DFT results

We ran DFT-r2SCAN on Nb2Mo2C3 (space group C2/m) and found that its density of states at the Fermi level is 0.47 per eV per atom.
When SrZr4Se8 (space group R-3m) is calculated with r2SCAN+rVV10, the density of states at the Fermi level is 0.36 per eV per atom.
We ran DFT-r2SCAN on MoPt6Al (space group P4/mmm) and found that its density of states at the Fermi level is 0.52 per eV per atom.
When Zr6RuIr5 (space group P2/m) is calculated with DFT-r2SCAN, the density of states at the Fermi level is 0.63 per eV per atom.
We ran r2SCAN+U on NaPu2F6 (space group I4/mmm) and found that its density of states at the Fermi level is 0.63 per eV per atom.
When Ti2TaNi2Al5 (space group P4/mbm) is calculated with DFT-r2SCAN, the density of states at the Fermi level is 0.65 per eV per atom.
When NiPdCuZn (space group F-43m) is calculated with DFT-r2SCAN, the density of states at the Fermi level is 0.20 per eV per atom.
When Zr4AuC2P (space group P-6m2) is calculated with DFT-r2SCAN, the density of states at the Fermi level is 0.39 per eV per atom.
We ran DFT-r2SCAN on ScPd4Ga (space group C2/m) and found that its density of states at the Fermi level is 0.34 per eV per atom.
When Ti2MoAl2 (space group C2/m) is calculated with DFT-r2SCAN, the density of states at the Fermi level is 0.66 per eV per atom.
When ordered Zr0.5Ti1.5C (space group P-3m1) is calculated with DFT-r2SCAN, the density of states at the Fermi level is 0.55 per eV per atom.
When La3Al3Ge2 (space group Cmcm) is calculated with DFT-r2SCAN, the density of states at the Fermi level is 0.57 per eV per atom.
When SrCa8Pd6 (space group R-3) is calculated with DFT-r2SCAN, the density of states at the Fermi level is 0.41 per eV per atom.
When Sr3FeTiO7 (space group I4mm) is calculated with r2SCAN+U, the density of states at the Fermi level is 0.058 per eV per atom.
We ran DFT-r2SCAN on TiRh3Ge2 (space group P63/mmc) and found that its density of states at the Fermi level is 0.38 per eV per atom.
We ran DFT-r2SCAN on FeRh4ZnAl2 (space group P4/mmm) and found that its density of states at the Fermi level is 0.16 per eV per atom.
We ran r2SCAN+rVV10 on Sr8Pd2P (space group C2/m) and found that its density of states at the Fermi level is 0.74 per eV per atom.
When BiInSe2 (space group R-3m) is calculated with r2SCAN+rVV10, the density of states at the Fermi level is 0.027 per eV per atom.
We ran DFT-r2SCAN on Sc4Rh2Pd (space group R-3m) and found that its density of states at the Fermi level is 0.51 per eV per atom.
When Nb10Ge7 (space group P-31m) is calculated with DFT-r2SCAN, the density of states at the Fermi level is 0.57 per eV per atom.
We ran r2SCAN+rVV10 on In2BiSb (space group P-4m2) and found that its density of states at the Fermi level is 0.005 per eV per atom.
When Cu2Au2Zn (space group C2/m) is calculated with DFT-r2SCAN, the density of states at the Fermi level is 0.29 per eV per atom.
We ran DFT-r2SCAN on Zr12TiZn3 (space group P4/mmm) and found that its density of states at the Fermi level is 0.93 per eV per atom.
When Ag4Sb (space group I4/m) is calculated with DFT-r2SCAN, the density of states at the Fermi level is 0.29 per eV per atom.